First-principles data

Crystal	Symmetry	System	Method	Remark	Result
adsorbed Al5 cluster on an α-cristobalite SiO₂(101) slab with areal densities of 2.4 nm⁻² for OSi(CH3)3 and 2.4 nm⁻² for OH	-	-	r2SCAN+rVV10	this method missed its lab check; reactions weren't searched for, so a lower one may exist	energy difference E(surface bonds broken) − E(lowest intact form) -1.34 eV
a-InGaZnO₄ (low density, 5.24 g/cc)	-	O atom (neighbours Zn at 2.00 Å (which has 4 O), In at 2.05 Å (5 O), In at 2.14 Å (5 O), Zn at 2.18 Å (4 O)), defect-free, quenched sample 8, 1 eV broadening, energy scale calibrated to ZnO's measured peak	r2SCAN with a full core hole	not checked against measurements; a learned potential made the glass	oxygen K-edge photoabsorption cross section at peak 1 of 3 0.90 Mb; σ_abs at O K-edge peak 2 of 3 0.89 Mb; O K-edge XANES intensity at the top of peak 3 of 3 (as a cross section) 0.36 Mb
amorphous In-Ga-Zn oxide (In:Ga:Zn = 1:4:1)	-	O atom (neighbours Ga at 1.86 Å (which has 5 O), Ga at 1.88 Å (5 O), Ga at 1.91 Å (5 O)), defect-free, quenched sample 7, 1 eV broadening, energy scale calibrated to ZnO's measured peak	r2SCAN with half a core hole	such values missed their lab check; a learned potential made the glass	O K-edge absorption onset at a cross section of 0.25 Mb 532.90 eV; O K-edge XAS intensity-weighted average energy (IWAE, 528–548 eV) 539.52 eV; X-ray energy at which the O K-edge absorption has its only peak 535.7 eV
glassy Ga₂O₃	-	Ga atom (neighbours O at 1.80, 1.82, 1.82 and 1.88 Å; nearest metal Ga at 2.89 Å; 2.51 Å from the defect) at interstitial H (charge +1; as a hydroxyl; nearest metals Ga at 2.5 Å, Ga at 2.5 Å, Ga at 2.8 Å, Ga at 2.9 Å and Ga at 3.2 Å)	HSE06 on r2SCAN geometries	such values missed their lab check; a learned potential made the glass; includes a lasting rearrangement of the glass	C_Q (e²qQ/h) of ⁷¹Ga 21.3 MHz; asymmetry ηQ of the quadrupole coupling tensor 0.59
hafnium oxide	No. 29	pair made of hydrogen in an interstitial position and yttrium replacing hafnium, charge -1, spin 1/2, about C1 symmetry, nucleus: O with 4 Hf at 2.10 to 2.27 Å and 1 H at 2.29 Å, 2.29 Å from the atom with the most spin	hybrid DFT (HSE06)	this charge is never the stable one; the electron may be partly the host's own	Np↑ − Np↓ in the atom's PAW sphere 0.027 electrons
Si-N scission by HO₂⁻(aq) (no O-O scission in the anion, SiCN modeled as the cluster Si(CH₃)(NH₂)₂-NHSiH₃)	-	3 further explicit waters, etchant at 1 mol/L, associative path	ωB97M-V/SMD//B3LYP-D4	this method missed its lab check	G(reactant complex) − G(separated reactants) at 25 °C 13.8 kJ mol⁻¹; Gibbs free energy change at 25 °C from the separated reactants to transition state 1 (Si-O bond-forming step) 41.5 kJ mol⁻¹; relative Gibbs energy of intermediate 1 (adduct, 25 °C, separated reactants = 0) 39.1 kJ mol⁻¹; ΔG‡(TS2, H transfer) measured from the separated reactants at 25 °C 66.7 kJ mol⁻¹; Gibbs free energy of the second intermediate (adduct) relative to the separated reactants at 25 °C 62.7 kJ mol⁻¹; Gibbs free energy of the product complex relative to the separated reactants at 25 °C -14.7 kJ mol⁻¹
homogeneous gas reaction RuF₅ + SiF₂ → Ru(SiF₃)F₄ (bond insertion)	-	-	PBE0-D3(BJ)//ωB97X-D3(BJ)	the same calculation in ωB97M-V missed its lab check on transition metals' reaction enthalpies; a species has a lower, rearranged form	enthalpy of reaction at 298 K -412.4 kJ mol⁻¹
pristine Ir(111)	-	band of the symmetric C-H stretch of CH3 bonded to Ir (one mode per cell) at the reacting site after the step GaMe3 → GaMe2* + Me*, 1.0 nm² cell	r2SCAN+rVV10	the product may have lower forms	average interatomic distance in the bonds that stretch 1.093 Å; Cartesian spring constant between the bonded atoms along the internuclear axis 30.1 eV/Å²
a free-standing (001) film of 6 cation layers cut from polar orthorhombic (Pca21) Hf0.5Zr0.5O2	-	polar axis c, Hf and Zr in alternate planes, with 1 NH3 taken up on each face per 26 Å² cell, faces named by its polarization as cut	LDA on r2SCAN+rVV10 geometries	not checked against measurements; the film left that phase as it relaxed, and what it became depends on the search; rough, as the bare film leaves this phase	adsorption energy per NH₃ relative to the bare film (negative if favorable) -1.677 eV
monoclinic zirconia	-	pair made of gallium replacing zirconium and carbon replacing oxygen, charge 0, spin 1/2, on the O site with 3 Zr at a mean 2.09 Å, about C1 symmetry, nucleus: Zr with 7 O at 2.04 to 2.35 Å, 3.32 Å from the atom with the most spin	PBEsol on HSE06 geometries	this charge is never the stable one; the isotropic part lacks core polarization	⁹¹Zr anisotropic hyperfine coupling constant b (A∥ = a + 2b) -1.81 MHz
gas-phase ligand exchange Rh(hfac)(CO)2 + SiH2Cl2 → RhH(CO)2 + SiHCl2OC(CF3)(CHC(CF3)(O))	-	hfac: hexafluoroacetylacetonate	ωB97X-D3(BJ)	-	activation entropy at 298 K and 1 bar relative to the separated reactants on the singlet surface -183.9 J/(mol K); vibrational zero-point component of Δ‡H on the singlet PES referenced to the separated reactants 3.3 kJ mol⁻¹
wurtzite GaN	P63mc	Sn on Ga's site next to a vacancy of Ga, charge 0, spin 1, about Cs symmetry, nucleus: N with 2 Ga at 1.88 Å and 1 Sn at 1.98 Å, 3.39 Å from the atom with the most spin	hybrid DFT (HSE06)	-	a_iso(¹⁴N) 2.94 MHz; nitrogen-14 anisotropic hyperfine parameter (A∥ − a)/2 0.85 MHz; quadrupolar coupling constant CQ for nitrogen-14 -2.44 MHz; asymmetry of the EFG tensor 0.61; Voronoi spin population of the atom 0.034 electrons; net s-electron spin within the atom's projector augmented-wave sphere 0.002 electrons
alpha-molybdenum ditelluride	-	nitrogen in an interstitial position	DD-RSH-CAM	not converged with the cell's size; a lower state may be missing; this method missed its lab check	trap level Et − Ev (-/0) 0.80 eV; trap depth Ec − Et (-/0) 0.34 eV
CHCHCCHCH + O → CHCHCCHC + OH reaction with all species adsorbed on Rh(100)	-	-	RPBE//rev-vdW-DF2	not checked against measurements	reaction energy with each species adsorbed separately 0.26 eV
a-Al₂O₃ (7.2 OH/nm²)	-	Mo atom (bonded to 5 Cl, and to O of the surface) of intact adsorbed MoCl5, coverage 0.90 per nm²	r2SCAN+rVV10	one small patch, and a learned potential made the glass; the surface is metastable, as it has a lower form	d_min(Mo–Cl) 2.23 Å; longest Mo–Cl bond length 2.37 Å; Mo(adsorbate)-O(surface) bond distance 2.09 Å; vertical offset Δz from the highest non-H atom of the pre-adsorption surface 1.1 Å
bare TiN(100) surface	-	C atom (in C6H14N; bonded to 3 H and C; one of 4 alike) of the adsorbed product of the step SiH3* → SiH2* + H* (earlier: SiH3(NiPr2) dissociates at its bond to NiPr2), coverage 0.86 per nm²	r2SCAN ΔSCF on r2SCAN+rVV10 geometries	not checked against measurements; the product may have lower forms; the hole is probably overscreened in this small cell	EB(C 1s) + Φ(adsorbate-free surface) − EB(C 1s, C bonded to 3 H and C in SiH₃(NiPr₂) gas) -2.10 eV; core-hole relaxation part of the work-function-corrected ΔEB(C 1s) w.r.t. C attached to 3 H and C in gas-phase SiH₃(NiPr₂) (adsorbate-free surface's φ added) -1.65 eV
H interstitial in 3:1:2 (In:Hf:Zn) amorphous In-Hf-Zn oxide	-	145-atom sample no. 6, Fermi level at the conduction band minimum, against ½H2	DFT (r2SCAN)	a learned potential made the glass; not checked against measurements	ΔEf of the most stable configuration among the sites, q = +1 -1.39 eV; most-stable-site formation energy (charge -1, only hydridic H counted at -1) 0.57 eV
aqueous PO(OH)₂-OPO(OH)₂ + HF₂⁻ reaction (P–O cleavage, cluster model of phosphosilicate glass)	-	3 further explicit waters, etchant at 1 mol/L, associative path	ωB97M-V/SMD//B3LYP-D4	this method missed its lab check	log10 of the Eyring rate constant per bond (s⁻¹) at 25 °C and 1 M etchant -2.7
wurtzite aluminum nitride	No. 186	antisite aluminum on the nitrogen sublattice, net spin 0 μB at charge +4 and 1 μB at charge +3	DD-r2SCAN	the same atoms are lower as another defect; one charge is never the lowest (negative U); an unsure charge correction; such values missed their lab check	reorganization energy in charge state +4, from the optimized geometry of charge state +3 1.53 eV; reorganization energy in charge state +3, from the optimized geometry of charge state +4 1.20 eV
non-crystalline In–Ga–Zn oxide with [In]:[Ga]:[Zn] = 10:1:1	-	In atom (bonded to 5 O at 2.06 to 2.45 Å), defect-free, quenched sample 6	LAK on r2SCAN geometries	such values missed their lab check, which had only other elements; a learned potential made the glass	nuclear quadrupole interaction constant C_Q(¹¹⁵In) 149 MHz
Si dangling bond back-bonded to three Si atoms near the HfO₂/Si(001) interface	-	0.7 Å into the Si from interface 2, the lower (001) face of Si against HfO2, total charge 0, reaction: Si• + HF → Si-F + H	r2SCAN+rVV10	one path at one site in one model; the released atom ends up bonded, not free; more than one step, with one saddle converged; the reactants have a lower arrangement; a carrier stays in the bands, so the reacting atoms have another charge; not checked against measurements	forward reaction barrier 0.15 eV
aqueous cleavage of the Zn-O bond of Zn(OH)(H2O)2-OIn(OH)2(H2O) (a cluster model of an oxide of In, Ga, Zn or Sn, such as IGZO or ITO) by HF with H3O⁺	-	3 further explicit waters, etchant at 1 mol/L, its parts already together, a path on which the metal first binds the new group	ωB97M-V/SMD//B3LYP-D4	this method missed its lab check; the metal has fewer neighbors than in many solids, so may react far more easily than its film; the metal may hold too few waters; ωB97M-V's barriers on metals are below measured ones; forms with a further bridge, which can be much lower, were left out	ΔE‡_elec(gas) contribution to ΔG‡ (25 °C) 16.1 kJ mol⁻¹; continuum solvation contribution to the Gibbs energy of activation at 25 °C 14.8 kJ mol⁻¹; ZPE correction to the activation free energy at 25 °C 0.2 kJ mol⁻¹; finite-temperature enthalpy correction to the Gibbs free energy barrier (without ZPVE) at 25 °C -4.0 kJ mol⁻¹; entropic contribution (−TΔS‡) to the Gibbs free energy of activation at 25 °C 7.9 kJ mol⁻¹
pristine Ru(0001)	-	band of the C-C stretch of CH3 bonded to C (one mode per cell) at the reacting site before the step Et* → CH2=CH2* + H* (earlier: Et is adsorbed alone), 1.0 nm² cell	rev-vdW-DF2	not checked against measurements	infrared intensity I⊥ (per cell, field perpendicular to the surface plane) 1.3 km/mol
silicon carbodiimide nitride	No. 41	boron in an interstitial position	hybrid DFT (HSE06)	a lower state may be missing; the host's gap may be too narrow; this method missed its lab check	trap level Et − Ev (-/+) 3.38 eV; trap depth Ec − Et (-/+) 2.41 eV; trap depth Ec − Et (2-/-) 1.43 eV
clean aluminum (111) surface	-	ordered monolayer of the alkyne C14H26 (R-C≡CH → RCC* + ½ H2, R = dodecyl), 3.63 molecules per nm², 1 per cell	optB88-vdW on rev-vdW-DF2 geometries	not checked against measurements; noisy by about 0.05 eV	substrate work function before coating 4.23 eV
Cr on Mo's site beside an adatom of H in free-standing monolayer 2H-MoSe2	-	-	rev-vdW-DF2	the same atoms are lower as another defect; its spin or shape changed in this method; a lower bound, as the guest's own compounds aren't counted; not checked against measurements	formation energy in the neutral charge state (Mo-rich, bcc Cr and H₂ gas as the Cr and H reservoirs) 1.96 eV; formation energy in the neutral charge state (Se-rich, bcc Cr and H₂ gas as the Cr and H reservoirs) 0.11 eV
single Hf atom adsorbed at a close-packed step of Ta(110)	-	-	transition-state theory on RPBE with PBEsol's prefactor	the same calculation in r2SCAN+rVV10 missed its lab check on barriers	rate constant k(25 °C) per path for terrace hops 1.6e+06 s⁻¹; rate constant k(100 °C) per path for terrace hops 2.4e+07 s⁻¹; rate constant k(250 °C) per path for terrace hops 5.6e+08 s⁻¹; rate constant k(400 °C) per path for terrace hops 3.2e+09 s⁻¹
unpassivated clean AlN(101̄0) surface	-	neutral As atom on N's site, 1.23 nm² cell	rev-vdW-DF2//r2SCAN+rVV10	r2SCAN+rVV10 missed its lab check; includes a rearrangement of the surface	total-energy difference E_3rd layer − E_6th layer -0.56 eV
HfO₂ in the orthorhombic Pbcn structure with 6.25% La on the cation sublattice and 1.56% charge-compensating vacancies on the O sublattice	-	clamped to the polar phase's (001) plane at -1% biaxial strain, in its own lowest orientation, one quasi-random Hf30La2O63 cell	HSE06 on r2SCAN+rVV10 geometries	not checked against measurements	relative energy (polar Pca2_1 film = 0) 5.6 meV per formula unit
trigonal lithium niobate	-	vanadium replacing niobium	DFT (r2SCAN)	-	d_min(V–O), q = +4 1.66 Å; vanadium displacement from the lattice site in the +4 charge state 0.68 Å; d_min(V–O), q = +3 1.69 Å; vanadium displacement from the lattice site in the +3 charge state 0.45 Å; d_min(V–O), q = +2 1.70 Å; vanadium displacement from the lattice site in the +2 charge state 0.34 Å
bare CoSi2(111), ending in a Si-Co-Si trilayer	-	ordered monolayer of the carboxylic acid C11H5F17O2 (R-COOH → RCOO* + ½ H2, R = 1H,1H,2H,2H-perfluorodecyl), 2.34 molecules per nm², 2 per cell	rev-vdW-DF2	this kind of calculation missed its lab check	monolayer height, measured from the uncoated surface's highest atom to the molecules' highest atom with H omitted 10.9 Å
aqueous cleavage of the Ge-O bond of Ge(GeH3)(OH)2-OGeH3 (a cluster model of germanium's native oxide) by HF with H3O⁺	-	3 further explicit waters, etchant at 1 mol/L, its parts already together, associative path	B3LYP-D4/C-PCM	this method missed its lab check	increase in Gibbs energy at 25 °C across the pair of points setting the barrier in ωB97M-V 18.0 kJ mol⁻¹